compound & case & functional & remark & result \\
\hline
H_O (one H on an O site) in amorphous In-Ga-Zn oxide with In:Ga:Zn = 1:1:4 & n-type limit (E$_{F}$ at the CBM), references ½O$_{2}$ and ½H$_{2}$ & DD-PBE0 & a learned potential made the glass; not checked against measurements & standard deviation of the defect formation energy across sites (q = +1) 0.35 eV \\
amorphous In-Ga-Zn oxide (In:Ga:Zn = 1:3:6) & Zn atom (bonded to 4 O at 1.95 to 2.03 Å), defect-free, quenched sample 3 & HSE06 on r2SCAN geometries & such values missed their lab check; a learned potential made the glass & ⁶⁷Zn quadrupole coupling C_Q (eQV_zz/h) 16.1 MHz \\
β-Si$_{3}$N$_{4}$(0001) surface terminated with 6.0 NH$_{2}$ and 6.0 NH per nm² & band of the symmetric N-H stretch of NH2 bonded to Si (2 modes per cell) at the reacting site after the step N-MoF5* + NH3 → N-MoF4(NH2)* + HF (earlier: MoF6 binds at N-H and loses F as HF; one surface proton had also moved), cell area 1.5 nm² & DFT (PBEsol) & not checked against measurements; the product may have lower forms; rough, from few k-points & sum of the two in-plane components of the infrared intensity per cell 220 km/mol \\
4H-SiC(0001) slab with one H atom bonded to each top-layer Si atom & Hf atom (in Cl3Hf; bonded to 3 Cl, and to Si of the surface) of the adsorbed product of the step Si-H* + HfCl4 → Si-HfCl3* + HCl, θ = 1.02 nm⁻² & HSE06 ΔSCF on r2SCAN+rVV10 geometries & its lab check passed, but had no case like this; its calibration, in a metal, may not carry over; the product may have lower forms; less sure for a transition metal in a compound & binding energy E$_{b}$ of the hafnium 4f7/2 level with respect to the vacuum level of the surface without adsorbates (calibrated to one measured line) 22.26 eV \\
gas-phase reaction Ga(Me-amd)3 → Ga(Me-amd)2 + Me-amd & Me-amd: N,N'-dimethylacetamidinato & r2SCAN-D4//PBE0-D3(BJ) & not checked against measurements & enthalpy of bond dissociation at 298 K 332.9 kJ mol⁻¹ \\
C2/m β-Ga$_{2}$O$_{3}$ with 8.33% Al-for-Ga substitution (3.2×10²¹ dopants per cm³) & charge-neutral periodic doping, site bonded to 6 oxygen atoms, cell fixed to the undoped r2SCAN lattice, dopant site symmetry m, no spin-orbit interaction & HSE06 on r2SCAN geometries & not checked against measurements; another form is close in energy, and other methods may prefer it & dopant scattering strength for electrons 1.74 eV from the band edge at scattering vector 0.87 Å⁻¹, as rms matrix element times cell volume 22 eV Å³ \\
HfCl$_{4}$* on Si-terminated HfSi(210) (cell axes b < c < a) & - & detailed balance with unit sticking on r2SCAN+rVV10//rev-vdW-DF2 & the same calculation in rev-vdW-DF2 missed its lab check on binding energies & log10(k$_{d}$/s⁻¹) for desorption at 200 °C -12.2; log10(k$_{d}$/s⁻¹) for desorption at 300 °C -7.1; log10(k$_{d}$/s⁻¹) for desorption at 400 °C -3.5 \\
vacancy of Zr in free-standing monolayer ZrNCl (β) & - & r2SCAN+rVV10 & - & most stable charge state for E$_{F}$ at midgap 0.00 e \\
O-exchanged, initially bare TiN(100) (5.6 N nm⁻² replaced) & removal of one surface atom as Ti(g), 0.71 nm² surface cell & r2SCAN+rVV10 & not checked against measurements; an upper bound & removal energy of the most easily removed site found, with surface species providing any ligands 6.86 eV \\
aqueous cleavage of the Si-O bond of Si(CH3)2(CH2OC(O)(C(CH3)(=CH2)))-OCH2CH3 by acid hydrolysis with H3O⁺ & 3 extra explicit H2O, [etchant] = 1 M, associative pathway & LC-ωPBE-D3(BJ)/SMD//B3LYP-D4 & this method missed its lab check & Gibbs free energy barrier at 25 °C (largest rise from the reactants or any preceding minimum) 69.2 kJ mol⁻¹; per-bond log10 TST rate (rate in s⁻¹) for 1 M etchant at T = 25 °C 0.7 \\
amorphous ternary oxide containing indium and gallium in a mole ratio of 1 to 5 & O atom (bonded to 3 Ga; 3.52 Å from the defect) at an O vacancy holding two H (charge +2; as one H on metal and a hydroxyl; the missing O was bonded to 3 Ga; nearest metals Ga at 2.0 Å, Ga at 2.2 Å, Ga at 2.6 Å, Ga at 3.2 Å and Ga at 3.4 Å) & DFT (r2SCAN) & not checked against measurements; a learned potential made the glass; without the cell's charged background, about 0.2 eV higher per unit of positive charge; with the core hole its sign may differ & initial-state O 1s core-level binding energy shift relative to the O average in the defect-free film 0.34 eV; O 1s binding energy shift in the initial-state approximation, relative to the same atom without the defect 0.42 eV \\
gaseous CH2I⁻ & singlet, anion of: iodomethyl radical & ωB97X-D3(BJ) & - & ZPE correction 0.599 eV \\
a-InGaZnO$_{4}$ (low density, 4.75 g/cc) & O atom (bonded to 1 Ga and 2 Zn at 1.81 to 1.92 Å), pristine, quenched model 5 & DFT (r2SCAN) & such values missed their lab check; a learned potential made the glass & C_Q(¹⁷O) 6.11 MHz; η$_{Q}$ 0.17 \\
otherwise H-covered Ge(001)-2×1 & reaction Cl* + H* → HCl(g) (recombinative desorption) at the two atoms of one dimer (Ge-Cl and Ge-H), 2.56 nm² cell & RPBE//r2SCAN+rVV10 & not checked against measurements & reaction energy with products at infinite separation 1.44 eV \\
bare Si$_{0.5}$Ge$_{0.5}$(001)-2×1 surface & reaction SiH2Cl2(g) → SiHCl2* + H* (dissociative adsorption) at the two atoms of one dimer (bare Si and bare Si), 2.46 nm² surface cell & RPBE//r2SCAN+rVV10 & r2SCAN+rVV10 missed its lab check on barriers; one random arrangement of the alloy & activation barrier relative to the adsorbed state 0.28 eV; E$_{TS}$ relative to separated reactants 0.40 eV; E$_{a}$,rev 1.97 eV; ΔE‡_overall, largest rise from any state to a subsequent one 0.40 eV \\
Cl-doped ferromagnetic Ni(100) (one Ni site substituted, 3.4 Å below the surface) & - & r2SCAN+rVV10 on rescaled rev-vdW-DF2 geometries & the same calculation in rev-vdW-DF2 missed its lab check on pure metals & energy to replace nickel with chlorine, using ferromagnetic solid nickel and gas-phase HCl minus ½ H$_{2}$ as reservoirs 3.16 eV; energy change on moving the impurity to this site from an equivalent site 5.2 Å below the surface -0.06 eV \\